Relaxed structures from a DFT study of an As vacancy near the interface of pseudomorphic In0.5Al0.5As on In0.5Ga0.5As(001)

They can include metastable forms and reference structures, such as a clean host or a free molecule. Learned potentials proposed many of the starting structures, and made any amorphous part.

A periodic cell (Al48As191Ga48In96, net moment 1 μB), relaxed in HSE06:
383
Lattice="11.8138 11.8138 0 -11.8138 11.8138 0 0 0 35.1779" pbc="T T T"
As -4.318 4.407 0.705
As 1.59 4.412 0.693
As -1.599 7.365 0.695
As 4.312 7.367 0.697
As -10.224 10.316 0.706
As -4.31 10.318 0.697
As 1.599 10.32 0.699
As 7.501 10.319 0.7
As -7.499 13.261 0.684
As -1.58 13.266 0.705
As 4.314 13.267 0.702
As 10.209 13.269 0.707
As -4.305 16.225 0.694
As 1.61 16.217 0.711
As -1.588 19.178 0.697
As 4.32 19.153 0.723
Ga -8.864 14.732 2.148
In -0.008 5.886 2.16
Ga -2.954 8.839 2.171
Ga 2.956 8.843 2.175
In -5.904 11.795 2.16
In 0.015 11.79 2.181
In 5.899 11.782 2.173
Ga -2.944 14.747 2.165
Ga 2.965 14.736 2.192
Ga 8.845 14.743 2.184
In -5.904 17.7 2.156
In 0.009 17.701 2.16
In 5.898 17.657 2.207
Ga 2.957 20.649 2.171
Ga -2.95 20.653 2.169
In -0.017 23.6 2.175
As -1.597 4.41 3.634
As 4.319 4.388 3.599
As -4.324 7.36 3.634
As 1.585 7.359 3.626
As -7.499 10.325 3.63
As -1.584 10.313 3.639
As -10.233 13.27 3.627
As -4.31 13.27 3.628
As -1.575 16.22 3.629
As -4.307 19.169 3.625
As 1.602 19.166 3.638
As 4.317 10.311 3.65
As 10.205 10.316 3.655
As 1.617 13.253 3.662
As 7.481 13.256 3.653
As 4.339 16.155 3.707
In -0.013 2.926 5.1
Ga -2.969 5.878 5.098
Ga 2.95 5.854 5.058
In -5.91 8.846 5.094
In 0.009 8.834 5.112
In 5.92 8.825 5.1
Ga -8.863 11.803 5.096
Ga -2.946 11.797 5.096
Ga 8.823 11.785 5.136
In 0.016 14.744 5.097
In -5.904 14.75 5.087
Ga -2.938 17.699 5.091
Ga 2.965 17.684 5.108
In 0.011 20.656 5.092
Ga 2.967 11.776 5.154
In 5.891 14.627 5.223
As 4.319 7.313 6.506
As -4.33 4.398 6.576
As 1.579 4.412 6.553
As -1.605 7.363 6.561
As -10.227 10.33 6.564
As -4.323 10.33 6.559
As 1.621 10.284 6.598
As 7.451 10.313 6.615
As -7.501 13.287 6.559
As -1.577 13.274 6.568
As 10.21 13.269 6.571
As -4.306 16.223 6.551
As 1.615 16.198 6.58
As -1.568 19.171 6.554
As 4.315 19.186 6.566
As 4.37 13.078 6.766
Ga 2.953 2.957 8.027
In -0.016 5.885 8.022
Ga -2.968 8.846 8.019
In -5.911 11.812 8.023
In -0.005 11.756 8.013
Ga 3.009 14.733 8.038
Ga 8.835 14.73 8.041
Ga -2.95 14.757 8.022
In -5.888 17.716 8.005
In 0.023 17.704 8.025
In 5.908 17.712 8.029
Ga -2.952 20.641 8.006
Ga 2.954 20.671 8.027
In -0.007 23.614 8.039
Ga 3.078 8.822 8.052
In 5.81 11.42 8.412
As -1.608 4.412 9.496
As 4.311 4.453 9.481
As -4.323 7.38 9.499
As 1.585 7.38 9.465
As 7.437 7.445 9.484
As -7.501 10.34 9.494
As -1.62 10.338 9.492
As 10.2 10.34 9.493
As 7.464 13.233 9.487
As -10.225 13.292 9.49
As -4.328 13.298 9.491
As 1.543 13.315 9.484
As 4.316 16.248 9.509
As -1.625 16.283 9.483
As 1.587 19.202 9.497
In 5.758 9.264 10.514
Ga 2.963 5.963 10.945
In -0.012 8.851 10.909
In -5.921 14.789 10.945
In 5.947 14.785 10.931
Ga -3.002 17.779 10.949
In -0.01 20.695 10.948
In 0.02 2.976 10.957
Ga -2.946 5.91 10.96
In -5.91 8.866 10.958
Ga -8.862 11.824 10.96
Ga -2.974 11.826 10.959
Ga 8.86 11.843 10.989
In -0.053 14.825 10.974
Ga 2.95 17.736 10.966
Ga 2.675 12.166 11.289
As 4.368 7.6 12.213
As 7.444 10.327 12.345
As -4.31 4.443 12.436
As 1.614 4.466 12.413
As -1.582 7.398 12.424
As -10.227 10.347 12.424
As -4.325 10.347 12.428
As 1.561 10.34 12.427
As -7.498 13.307 12.421
As -1.619 13.317 12.427
As 10.248 13.316 12.432
As -4.34 16.281 12.409
As 1.574 16.27 12.436
As -1.608 19.225 12.415
As 4.314 19.209 12.432
As 4.363 13.387 12.513
In 5.885 6.056 13.763
In 0.012 0.022 13.896
Ga -2.935 2.97 13.894
Ga 2.963 2.989 13.882
In -5.903 5.925 13.893
In 0.015 5.922 13.884
Ga -8.866 8.877 13.893
Ga -2.954 8.873 13.885
Ga 3.01 8.884 13.857
Ga 8.823 8.896 13.854
In -5.914 11.833 13.89
In 5.948 11.793 13.897
In -0.035 11.856 13.91
Ga -2.981 14.808 13.891
In -0.023 17.757 13.892
Ga 2.931 14.844 13.952
As 4.338 4.523 15.281
As 1.614 7.422 15.322
As 10.207 10.361 15.335
As -4.331 19.233 15.335
As -1.578 4.452 15.359
As -4.314 7.402 15.36
As -1.598 10.35 15.363
As -7.499 10.353 15.359
As 4.319 10.365 15.36
As -10.21 13.321 15.354
As -4.329 13.318 15.354
As 1.579 13.317 15.37
As 7.502 13.314 15.357
As -1.602 16.268 15.356
As 4.322 16.29 15.392
As 1.578 19.222 15.361
In 0.008 2.972 16.827
Ga -2.945 5.925 16.822
Ga 2.965 5.938 16.796
In -5.907 8.88 16.826
In 0.019 8.879 16.814
In 5.908 8.883 16.828
Ga -8.858 11.84 16.82
Ga -2.963 11.842 16.823
Ga 2.952 11.836 16.829
Ga 8.865 11.834 16.82
In -5.919 14.836 16.783
In -0.017 14.797 16.836
In 5.91 14.78 16.834
Ga -2.972 17.749 16.809
Ga 2.941 17.758 16.841
In -0.019 20.705 16.817
As -4.307 4.448 18.294
As 1.608 4.458 18.277
As -1.582 7.407 18.284
As 4.312 7.405 18.29
As -10.224 10.358 18.285
As -4.313 10.357 18.291
As 1.596 10.355 18.296
As 7.503 10.358 18.293
As -7.494 13.337 18.267
As -1.601 13.31 18.297
As 4.311 13.31 18.299
As 10.224 13.31 18.292
As -4.319 16.268 18.286
As 1.587 16.265 18.3
As -1.606 19.22 18.285
As 4.313 19.224 18.303
Al 2.957 2.977 19.746
Al -2.948 8.878 19.749
In -5.911 11.849 19.742
In 0 0.017 19.76
Al -2.95 2.969 19.756
In -5.906 5.922 19.759
In 0.008 5.924 19.752
In 5.903 5.927 19.759
Al -8.867 8.885 19.755
Al 2.955 8.875 19.758
Al 8.856 8.878 19.756
In -0.004 11.83 19.76
In 5.907 11.828 19.763
Al -2.963 14.788 19.753
Al 2.949 14.785 19.759
In -0.013 17.744 19.757
As -1.593 4.445 21.217
As 4.308 4.444 21.222
As -4.302 7.4 21.216
As 1.602 7.398 21.224
As -1.599 10.349 21.223
As 4.308 10.348 21.225
As 10.215 10.35 21.222
As -7.505 10.362 21.211
As -10.209 13.311 21.215
As -4.309 13.308 21.221
As 1.598 13.305 21.224
As 7.509 13.306 21.223
As -1.605 16.258 21.221
As 4.308 16.256 21.222
As -4.308 19.213 21.223
As 1.596 19.215 21.219
In 0.003 2.965 22.686
Al -2.951 5.918 22.683
Al 2.953 5.917 22.69
In -5.908 8.877 22.678
In -0.001 8.87 22.689
In 5.905 8.87 22.693
Al -8.86 11.83 22.684
Al -2.956 11.825 22.686
Al 2.951 11.823 22.689
Al 8.86 11.824 22.688
In -5.91 14.779 22.69
In -0.006 14.78 22.688
In 5.906 14.777 22.689
Al -2.958 17.732 22.689
Al 2.95 17.734 22.684
In -0.003 20.686 22.69
As -4.304 4.439 24.15
As -10.211 10.348 24.15
As 4.309 19.209 24.145
As 1.602 4.437 24.155
As -1.599 7.39 24.153
As 4.308 7.389 24.157
As -4.308 10.345 24.151
As 1.6 10.344 24.155
As 7.508 10.345 24.154
As -7.506 13.298 24.154
As -1.601 13.298 24.153
As 4.308 13.297 24.152
As 10.218 13.298 24.151
As -4.308 16.252 24.156
As 1.599 16.253 24.15
As -1.6 19.204 24.154
In 0.001 0.005 25.619
Al -2.953 2.958 25.617
Al 2.953 2.957 25.622
In -5.908 5.914 25.613
In -0.001 5.911 25.62
In 5.905 5.909 25.625
Al -8.86 8.866 25.615
Al -2.956 8.864 25.617
Al 2.952 8.863 25.621
Al 8.86 8.864 25.621
In -5.908 11.818 25.62
In -0.003 11.818 25.619
In 5.905 11.817 25.62
Al -2.956 14.771 25.62
Al 2.951 14.772 25.616
In -0.002 17.725 25.619
As -1.599 4.43 27.084
As 4.308 4.428 27.09
As -4.307 7.384 27.082
As 1.6 7.383 27.086
As -7.506 10.337 27.084
As -1.601 10.337 27.084
As 4.308 10.337 27.084
As 10.217 10.337 27.084
As -10.212 13.29 27.087
As -4.307 13.29 27.086
As 1.6 13.292 27.082
As 7.509 13.291 27.082
As -1.599 16.244 27.085
As 4.309 16.246 27.078
As -4.305 19.198 27.087
As 1.602 19.199 27.081
Al -2.955 5.904 28.549
Al 2.952 11.811 28.549
Al 8.86 11.811 28.549
In 5.905 14.765 28.546
Al 2.953 17.717 28.546
In -0.001 2.95 28.551
Al 2.951 5.903 28.554
In -5.908 8.857 28.55
In -0.003 8.857 28.551
In 5.905 8.857 28.551
Al -8.86 11.809 28.554
Al -2.955 11.81 28.552
In -5.908 14.761 28.557
In -0.001 14.764 28.55
Al -2.953 17.717 28.552
In 0.001 20.67 28.55
As -4.307 4.423 30.013
As 1.599 4.422 30.019
As -1.6 7.376 30.016
As 4.308 7.377 30.017
As -10.212 10.328 30.018
As -4.307 10.329 30.017
As 1.601 10.331 30.014
As 7.508 10.331 30.015
As -7.505 13.279 30.023
As -1.598 13.284 30.015
As 4.309 13.285 30.012
As 10.214 13.284 30.015
As -4.304 16.236 30.018
As 1.603 16.238 30.012
As -1.596 19.19 30.017
As 4.309 19.188 30.013
In -0.004 5.896 31.484
Al -2.955 8.849 31.484
Al 2.952 8.852 31.482
In -5.908 11.797 31.491
In 0 11.804 31.481
In 5.905 11.804 31.479
Al -8.863 14.755 31.486
Al -2.95 14.756 31.484
Al 2.954 14.758 31.48
Al 8.857 14.757 31.481
In -5.907 17.711 31.482
In 0.003 17.709 31.483
In 5.905 17.709 31.48
Al -2.953 20.665 31.482
Al 2.954 20.658 31.483
In -0.003 23.617 31.48
As -1.604 4.416 32.949
As 4.308 4.418 32.947
As -4.308 7.367 32.947
As 1.599 7.371 32.946
As -1.597 10.324 32.946
As 4.309 10.326 32.946
As 10.214 10.325 32.948
As -4.301 13.274 32.949
As 1.604 13.277 32.945
As 7.506 13.276 32.946
As -1.591 16.229 32.95
As 4.309 16.23 32.947
As -4.304 19.183 32.946
As -7.505 10.31 32.955
As -10.217 13.273 32.951
As 1.606 19.178 32.951
In -0.01 2.933 34.415
Al -2.961 5.888 34.417
Al 2.951 5.892 34.414
In -5.909 8.827 34.426
In 0 8.846 34.413
In 5.907 8.845 34.41
Al -8.866 11.787 34.413
Al -2.947 11.797 34.417
Al 2.954 11.799 34.414
Al 8.856 11.797 34.416
In 0.009 14.75 34.417
In 5.904 14.747 34.413
In -5.905 14.751 34.408
Al -2.949 17.705 34.412
Al 2.958 17.698 34.421
In 0.002 20.657 34.408

A periodic cell (Al48As191Ga48In96, charge -1), relaxed in HSE06:
383
Lattice="11.8138 11.8138 0 -11.8138 11.8138 0 0 0 35.1779" pbc="T T T"
As -4.314 4.414 0.705
As 1.595 4.413 0.697
As -1.591 7.367 0.698
As 4.318 7.365 0.703
As -10.222 10.318 0.703
As -4.286 10.315 0.712
As 1.607 10.321 0.708
As 7.503 10.321 0.707
As -7.489 13.251 0.679
As -1.568 13.26 0.716
As 4.318 13.266 0.711
As 10.211 13.273 0.706
As -4.298 16.225 0.701
As 1.617 16.213 0.72
As -1.588 19.177 0.702
As 4.321 19.163 0.719
Ga -8.857 14.719 2.14
In -0.002 5.892 2.169
Ga -2.921 8.844 2.198
Ga 2.965 8.843 2.189
In -5.893 11.791 2.166
In 0.029 11.79 2.204
In 5.9 11.782 2.19
Ga -2.936 14.743 2.173
Ga 2.969 14.728 2.212
Ga 8.848 14.747 2.187
In -5.897 17.702 2.169
In 0.013 17.7 2.167
In 5.903 17.673 2.201
Ga -2.951 20.651 2.18
Ga 2.956 20.654 2.175
In -0.017 23.598 2.175
As -1.593 4.414 3.634
As 4.328 4.364 3.586
As -4.318 7.369 3.633
As 1.594 7.357 3.633
As -7.496 10.327 3.632
As -10.23 13.266 3.62
As -4.292 13.256 3.634
As -1.568 16.217 3.635
As -4.312 19.177 3.642
As 1.596 19.178 3.64
As -1.53 10.295 3.685
As 4.324 10.308 3.667
As 10.201 10.324 3.654
As 1.634 13.235 3.695
As 7.483 13.268 3.654
As 4.338 16.18 3.697
Ga 2.962 5.83 5.042
In -0.011 2.918 5.098
Ga -2.957 5.896 5.097
In 5.915 8.826 5.143
In -5.904 8.852 5.1
Ga -8.865 11.803 5.099
Ga -2.919 11.789 5.107
Ga 8.811 11.783 5.144
In -5.897 14.733 5.086
In 0.023 14.739 5.106
Ga -2.936 17.697 5.096
Ga 2.961 17.699 5.109
In -0.004 20.659 5.101
In 0.104 8.852 5.195
Ga 2.986 11.751 5.213
In 5.896 14.664 5.209
As 1.579 4.403 6.544
As 4.317 7.257 6.489
As -4.286 16.19 6.541
As -4.316 4.42 6.57
As -1.589 7.373 6.559
As -10.235 10.335 6.565
As -4.314 10.33 6.564
As 7.416 10.366 6.639
As -1.542 13.249 6.586
As -7.503 13.284 6.562
As 10.205 13.276 6.568
As 1.602 16.224 6.58
As -1.595 19.189 6.563
As 4.317 19.194 6.568
As 1.767 10.207 6.738
As 4.386 13.138 6.75
Ga 2.951 2.96 8.034
In -5.9 5.908 8.03
In -0.038 5.855 8.014
Ga -2.953 8.848 8.026
Ga 8.814 8.851 8.011
In 0.059 11.723 8.015
In -5.908 11.812 8.025
In 11.79 11.801 8.043
Ga -2.93 14.742 8.026
Ga 3.007 14.76 8.027
Ga 8.854 14.763 8.043
In -5.867 17.687 7.986
In 0.002 17.722 8.026
Ga 2.948 20.677 8.028
Ga 3.234 8.641 8.275
In 5.832 11.59 8.472
As -1.607 4.415 9.509
As 4.3 4.459 9.484
As 1.525 7.293 9.491
As -4.317 7.386 9.503
As 7.353 7.498 9.476
As -7.503 10.344 9.495
As -1.604 10.342 9.492
As 10.178 10.347 9.492
As -10.233 13.288 9.489
As -4.327 13.298 9.494
As 1.549 13.341 9.483
As 7.528 13.307 9.514
As -1.652 16.309 9.487
As 4.317 16.264 9.509
As 1.578 19.212 9.498
In 5.283 9.192 10.086
In -0.006 8.844 10.911
In -5.932 14.793 10.939
In 5.949 14.805 10.939
Ga -3.057 17.825 10.937
In -0.035 20.699 10.941
In -0.006 2.947 10.965
Ga -2.943 5.918 10.97
Ga 2.928 5.934 10.991
In -5.911 8.87 10.958
Ga -8.873 11.823 10.963
Ga -2.967 11.826 10.954
Ga 8.799 11.793 11.024
In -0.062 14.845 10.964
Ga 2.945 17.745 10.962
Ga 2.728 12.178 11.256
As 4.346 7.596 12.201
As 7.305 10.203 12.194
As 1.588 4.423 12.435
As -4.307 4.456 12.449
As -1.581 7.405 12.436
As -10.242 10.346 12.422
As -4.322 10.349 12.429
As 1.586 10.351 12.397
As -7.503 13.305 12.422
As -1.618 13.324 12.42
As 10.219 13.289 12.436
As -4.357 16.291 12.403
As 1.569 16.28 12.433
As -1.638 19.242 12.412
As 4.311 19.216 12.433
As 4.381 13.397 12.525
In 5.866 6.071 13.753
Ga 3.005 8.872 13.847
Ga 8.756 8.958 13.791
In 5.986 11.734 13.828
In -0.001 0.02 13.901
Ga -2.942 2.958 13.897
Ga 2.956 2.974 13.896
In -5.905 5.934 13.896
In 0.008 5.913 13.889
Ga -8.876 8.882 13.89
Ga -2.954 8.876 13.89
In -5.916 11.832 13.886
In -0.02 11.855 13.883
Ga -2.988 14.818 13.876
Ga 2.934 14.848 13.941
In -0.043 17.771 13.872
As 4.332 4.522 15.28
As 1.602 7.42 15.324
As 4.318 10.37 15.337
As 10.184 10.355 15.322
As -4.331 13.324 15.347
As 7.484 13.291 15.336
As -1.609 16.274 15.348
As -4.333 19.246 15.314
As -1.588 4.447 15.364
As -4.317 7.408 15.368
As -7.504 10.354 15.358
As -1.59 10.359 15.354
As -10.217 13.309 15.365
As 1.579 13.32 15.36
As 4.317 16.296 15.391
As 1.566 19.223 15.355
In 0.002 2.97 16.828
Ga -2.952 5.922 16.823
Ga 2.958 5.937 16.792
In -5.913 8.884 16.827
In 0.012 8.879 16.81
In 5.897 8.882 16.807
Ga -8.863 11.834 16.825
Ga -2.961 11.848 16.811
Ga 2.956 11.831 16.811
Ga 8.857 11.834 16.807
In -5.924 14.838 16.779
In -0.021 14.799 16.82
In 5.905 14.767 16.813
Ga -2.985 17.761 16.791
Ga 2.933 17.762 16.834
In -0.037 20.708 16.802
As -4.316 4.437 18.287
As 1.603 4.456 18.278
As -1.589 7.407 18.285
As 4.307 7.408 18.285
As -10.233 10.35 18.283
As -4.312 10.362 18.287
As 1.595 10.355 18.288
As 7.495 10.354 18.284
As -7.497 13.336 18.267
As -1.602 13.315 18.293
As 4.305 13.308 18.292
As 10.214 13.307 18.291
As -4.321 16.271 18.28
As 1.582 16.264 18.294
As -1.614 19.22 18.279
As 4.306 19.226 18.301
Al 2.953 2.977 19.744
In -5.912 5.917 19.749
In 0.004 5.924 19.748
In 5.899 5.929 19.75
Al -2.953 8.88 19.746
Al 8.849 8.879 19.749
In -0.004 11.831 19.75
In -5.911 11.85 19.738
Al -2.966 14.792 19.747
In -0.019 17.745 19.747
In -0.005 0.016 19.753
Al -2.955 2.967 19.752
Al -8.873 8.884 19.754
Al 2.951 8.876 19.751
In 5.904 11.826 19.752
Al 2.945 14.784 19.751
As -1.597 4.445 21.215
As 4.306 4.446 21.22
As -4.308 7.397 21.212
As 1.6 7.398 21.222
As 4.306 10.349 21.222
As 10.21 10.349 21.22
As -7.507 10.363 21.209
As -1.6 10.351 21.219
As -10.213 13.308 21.213
As -4.309 13.31 21.219
As 1.596 13.304 21.22
As 7.505 13.303 21.221
As -1.607 16.26 21.219
As 4.303 16.256 21.22
As -4.311 19.212 21.221
As 1.591 19.212 21.218
In 0 2.965 22.682
Al -2.954 5.918 22.68
Al 2.952 5.917 22.687
In -5.911 8.876 22.673
In -0.002 8.871 22.685
In 5.903 8.871 22.688
Al -8.862 11.83 22.682
Al -2.957 11.827 22.683
Al 2.95 11.823 22.685
Al 8.858 11.823 22.686
In -5.911 14.781 22.686
In -0.007 14.78 22.682
In 5.904 14.777 22.684
Al -2.96 17.733 22.686
Al 2.947 17.733 22.682
In -0.006 20.686 22.686
As -4.306 4.438 24.148
As -10.213 10.347 24.149
As -4.309 10.344 24.148
As 1.598 16.251 24.15
As 4.308 19.209 24.144
As 1.601 4.436 24.154
As -1.6 7.391 24.151
As 4.308 7.39 24.156
As 1.599 10.344 24.153
As 7.507 10.343 24.154
As -7.507 13.299 24.154
As -1.601 13.298 24.152
As 4.307 13.297 24.151
As 10.217 13.298 24.151
As -4.308 16.252 24.155
As -1.601 19.204 24.154
In 0.001 0.005 25.619
Al -2.953 2.958 25.616
Al 2.953 2.957 25.622
In -5.908 5.914 25.612
In -0.001 5.911 25.618
In 5.905 5.91 25.623
Al -8.86 8.866 25.615
Al -2.955 8.865 25.615
Al 2.952 8.864 25.62
Al 8.86 8.864 25.621
In -5.908 11.818 25.618
In -0.002 11.818 25.617
In 5.905 11.818 25.618
Al -2.955 14.771 25.62
Al 2.952 14.771 25.615
In -0.002 17.725 25.618
As -1.598 4.43 27.084
As 4.31 4.428 27.09
As -4.306 7.384 27.082
As 1.601 7.383 27.086
As -7.505 10.337 27.084
As -1.599 10.337 27.083
As 4.309 10.337 27.084
As 10.218 10.337 27.086
As -10.211 13.289 27.089
As -4.306 13.29 27.086
As 1.602 13.291 27.082
As 7.509 13.291 27.082
As -1.598 16.244 27.085
As 4.31 16.245 27.078
As -4.304 19.197 27.088
As 1.603 19.199 27.081
Al 2.954 11.811 28.55
In 5.907 14.766 28.548
Al 2.955 17.717 28.547
In 0 2.951 28.553
Al -2.953 5.904 28.55
Al 2.953 5.903 28.554
In -5.906 8.858 28.552
In -0.001 8.858 28.552
In 5.907 8.858 28.553
Al -8.858 11.809 28.556
Al -2.953 11.81 28.552
Al 8.861 11.811 28.55
In -5.906 14.762 28.558
In 0.001 14.764 28.551
Al -2.951 17.717 28.554
In 0.003 20.671 28.553
As -4.305 4.424 30.015
As 1.602 4.423 30.021
As -1.597 7.376 30.017
As 4.311 7.377 30.018
As -10.208 10.327 30.022
As -4.303 10.33 30.018
As 1.604 10.331 30.015
As 7.51 10.331 30.017
As -7.501 13.279 30.024
As -1.594 13.283 30.016
As 4.311 13.285 30.013
As 10.216 13.284 30.017
As -4.301 16.236 30.021
As 1.605 16.237 30.014
As -1.593 19.189 30.019
As 4.311 19.187 30.013
In 0 5.898 31.489
Al -2.95 8.851 31.486
Al 2.956 8.852 31.485
In -5.901 11.799 31.495
In 0.004 11.805 31.485
In 5.908 11.805 31.484
Al -8.859 14.756 31.488
Al -2.945 14.756 31.488
Al 2.957 14.758 31.483
Al 8.859 14.758 31.484
In -5.904 17.712 31.487
In 0.006 17.708 31.487
In 5.908 17.71 31.485
Al -2.951 20.664 31.485
Al 2.96 20.656 31.487
In 0 23.617 31.486
As -4.304 7.369 32.948
As 1.605 7.372 32.95
As -1.591 10.324 32.949
As 4.312 10.325 32.949
As 1.608 13.277 32.948
As 7.508 13.278 32.949
As 4.312 16.229 32.95
As -1.6 4.418 32.95
As 4.313 4.418 32.95
As -7.494 10.307 32.956
As 10.216 10.325 32.951
As -10.213 13.275 32.952
As -4.293 13.274 32.954
As -1.586 16.226 32.954
As -4.301 19.184 32.95
As 1.608 19.177 32.955
In -0.005 2.936 34.42
Al -2.956 5.892 34.42
Al 2.957 5.892 34.419
In -5.894 8.833 34.437
In 0.009 8.849 34.422
In 5.911 8.845 34.419
Al -8.859 11.783 34.409
Al -2.937 11.797 34.426
Al 2.959 11.799 34.421
Al 8.857 11.798 34.421
In 0.014 14.748 34.427
In 5.906 14.747 34.422
In -5.898 14.752 34.415
Al -2.945 17.703 34.417
Al 2.961 17.696 34.428
In 0.002 20.655 34.415
